We ran r²SCAN+U on CuMn2O24P6V3 [P1, No. 1] and found that its field gradient Vzz (Cu) is 25.8 ×10²¹ V/m², its field gradient's asymmetry (Cu) is 0.41, its quadrupole coupling size (Cu) is 137 MHz and its highest NQR line (Cu) is 70.5 MHz.

We ran r²SCAN+rVV10 on C13H13ClFNO6 [P2_1, No. 4] and found that its field gradient Vzz (N) is -3.09 ×10²¹ V/m², its field gradient's asymmetry (N) is 0.11, its quadrupole coupling size (N) is 1.52 MHz, its highest NQR line (N) is 1.19 MHz, its field gradient Vzz (Cl) is 34.9 ×10²¹ V/m² and its field gradient's asymmetry (Cl) is 0.10.

When InS4Sb [Imma, No. 74] is calculated with r²SCAN, the field gradient Vzz (In) is 4.50 ×10²¹ V/m², the field gradient's asymmetry (In) is 0.53, the quadrupole coupling size (In) is 83.9 MHz, the highest NQR line (In) is 13.7 MHz, the field gradient Vzz (Sb) is -8.29 ×10²¹ V/m² and the field gradient's asymmetry (Sb) is 0.08.

When AgLa2Zn2 [P4/mbm, No. 127] is calculated with r²SCAN, the field gradient Vzz (La) is -12.9 ×10²¹ V/m², the field gradient's asymmetry (La) is 0.77, the quadrupole coupling size (La) is 64.3 MHz, the highest NQR line (La) is 12.9 MHz, the field gradient Vzz (Ag) is 7.87 ×10²¹ V/m² and the field gradient's asymmetry (Ag) is 0.00.

When BaCaAu5Si2 [P4/mmm] is calculated with r²SCAN, the field gradient Vzz (Ba) is 1.16 ×10²¹ V/m², the field gradient's asymmetry (Ba) is 0.00, the quadrupole coupling size (Ba) is 6.60 MHz, the highest NQR line (Ba) is 3.30 MHz, the field gradient Vzz (Ca) is -0.92 ×10²¹ V/m² and the field gradient's asymmetry (Ca) is 0.00.

We ran r²SCAN+rVV10 on C16H14Cl3N3O [P-1, No. 2] and found that its field gradient Vzz (O) is -13.7 ×10²¹ V/m², its field gradient's asymmetry (O) is 0.79, its quadrupole coupling size (O) is 8.50 MHz and its highest NQR line (O) is 2.33 MHz.

When ZrVMo14 [Cmmm] is calculated with r²SCAN, the field gradient Vzz (Zr) is -0.66 ×10²¹ V/m², the field gradient's asymmetry (Zr) is 0.25, the quadrupole coupling size (Zr) is 2.82 MHz, the highest NQR line (Zr) is 0.837 MHz, the field gradient Vzz (V) is -0.71 ×10²¹ V/m² and the field gradient's asymmetry (V) is 0.97.

When Ir4NbSi3Y2 [P-4m2, No. 115] is calculated with r²SCAN, the field gradient Vzz (Y) is 3.89 ×10²¹ V/m², the field gradient's asymmetry (Y) is 0.45, the field gradient Vzz (Nb) is 4.06 ×10²¹ V/m², the field gradient's asymmetry (Nb) is 0.00, the quadrupole coupling size (Nb) is 31.4 MHz and the highest NQR line (Nb) is 5.23 MHz.

When NbNi14Si [P4/mmm, No. 123] is calculated with r²SCAN, the field gradient Vzz (Nb) is -3.04 ×10²¹ V/m², the field gradient's asymmetry (Nb) is 0.00, the quadrupole coupling size (Nb) is 23.5 MHz, the highest NQR line (Nb) is 3.92 MHz, the field gradient Vzz (Si) is -0.40 ×10²¹ V/m² and the field gradient's asymmetry (Si) is 0.00.

We ran r²SCAN on CaPPd3 [P4/nmm, No. 129] and found that its field gradient Vzz (Ca) is 0.28 ×10²¹ V/m², its field gradient's asymmetry (Ca) is 0.00, its quadrupole coupling size (Ca) is 0.274 MHz, its highest NQR line (Ca) is 0.059 MHz, its field gradient Vzz (P) is -1.24 ×10²¹ V/m² and its field gradient's asymmetry (P) is 0.00.

When Cu3GaZn3 [Cmmm, No. 65] is calculated with r²SCAN, the field gradient Vzz (Ga) is -5.00 ×10²¹ V/m², the field gradient's asymmetry (Ga) is 0.84, the quadrupole coupling size (Ga) is 20.7 MHz and the highest NQR line (Ga) is 11.5 MHz.

We ran r²SCAN on Bi2Hf3Ti4 [C2/m, No. 12] and found that its field gradient Vzz (Bi) is -16.1 ×10²¹ V/m², its field gradient's asymmetry (Bi) is 0.72, its quadrupole coupling size (Bi) is 164 MHz and its highest NQR line (Bi) is 26.2 MHz.

When AsLaO3 [R3m, No. 160] is calculated with r²SCAN, the field gradient Vzz (La) is 16.7 ×10²¹ V/m², the field gradient's asymmetry (La) is 0.00, the quadrupole coupling size (La) is 83.4 MHz, the highest NQR line (La) is 17.9 MHz, the field gradient Vzz (As) is -27.5 ×10²¹ V/m² and the field gradient's asymmetry (As) is 0.00.

When C32H30Cu2N6O6 [P-1, No. 2] is calculated with r²SCAN+rVV10, the field gradient Vzz (Cu) is -1.95 ×10²¹ V/m², the field gradient's asymmetry (Cu) is 0.90, the quadrupole coupling size (Cu) is 10.4 MHz and the highest NQR line (Cu) is 5.83 MHz.

When B10CdLa2O19 [C2, No. 5] is calculated with r²SCAN, the field gradient Vzz (La) is -12.1 ×10²¹ V/m², the field gradient's asymmetry (La) is 0.33, the quadrupole coupling size (La) is 60.2 MHz, the highest NQR line (La) is 12.7 MHz, the field gradient Vzz (Cd) is -7.25 ×10²¹ V/m² and the field gradient's asymmetry (Cd) is 0.39.

When Br3KLiTl [P2_1/m, No. 11] is calculated with r²SCAN+rVV10, the field gradient Vzz (K) is 0.91 ×10²¹ V/m², the field gradient's asymmetry (K) is 0.60, the quadrupole coupling size (K) is 1.33 MHz, the highest NQR line (K) is 0.703 MHz, the field gradient Vzz (Li) is 0.048 ×10²¹ V/m² and the field gradient's asymmetry (Li) is 0.90.

When Pd7ScSi2 [I4/mmm, No. 139] is calculated with r²SCAN, the field gradient Vzz (Sc) is -0.51 ×10²¹ V/m², the field gradient's asymmetry (Sc) is 0.00, the quadrupole coupling size (Sc) is 2.71 MHz, the highest NQR line (Sc) is 0.581 MHz, the field gradient Vzz (Si) is -0.27 ×10²¹ V/m² and the field gradient's asymmetry (Si) is 0.00.

We ran r²SCAN on Co4ScSn6 [I-42m, No. 121] and found that its field gradient Vzz (Sc) is 2.25 ×10²¹ V/m², its field gradient's asymmetry (Sc) is 0.00, its quadrupole coupling size (Sc) is 12.0 MHz, its highest NQR line (Sc) is 2.56 MHz, its field gradient Vzz (Co) is -1.76 ×10²¹ V/m² and its field gradient's asymmetry (Co) is 0.10.

When C10H12AgN5O3 [C2/c, No. 15] is calculated with r²SCAN+rVV10, the field gradient Vzz (Ag) is -24.5 ×10²¹ V/m² and the field gradient's asymmetry (Ag) is 0.31.

When C2MoSc2 [C2/c, No. 15] is calculated with r²SCAN, the field gradient Vzz (Mo) is -11.6 ×10²¹ V/m², the field gradient's asymmetry (Mo) is 0.41, the quadrupole coupling size (Mo) is 6.19 MHz, the highest NQR line (Mo) is 1.80 MHz, the field gradient Vzz (C) is 1.10 ×10²¹ V/m² and the field gradient's asymmetry (C) is 0.77.

When BiLa2Pt4Sn3 [P-4m2, No. 115] is calculated with r²SCAN, the field gradient Vzz (La) is 3.89 ×10²¹ V/m², the field gradient's asymmetry (La) is 0.70, the quadrupole coupling size (La) is 19.4 MHz, the highest NQR line (La) is 3.93 MHz, the field gradient Vzz (Bi) is -28.1 ×10²¹ V/m² and the field gradient's asymmetry (Bi) is 0.00.

When Sr2Ca5Sn3N2 [Cmmm] is calculated with r²SCAN, the field gradient Vzz (Sr) is -8.22 ×10²¹ V/m², the field gradient's asymmetry (Sr) is 0.09, the quadrupole coupling size (Sr) is 60.6 MHz, the highest NQR line (Sr) is 10.1 MHz, the field gradient Vzz (N) is 1.29 ×10²¹ V/m² and the field gradient's asymmetry (N) is 0.65.

We ran r²SCAN on Na3S3Si [P2_1/c, No. 14] and found that its field gradient Vzz (Si) is -2.95 ×10²¹ V/m² and its field gradient's asymmetry (Si) is 0.15.

When Pt5Si3Sr [Cmcm, No. 63] is calculated with r²SCAN, the field gradient Vzz (Sr) is -0.44 ×10²¹ V/m², the field gradient's asymmetry (Sr) is 0.33, the quadrupole coupling size (Sr) is 3.27 MHz and the highest NQR line (Sr) is 0.540 MHz.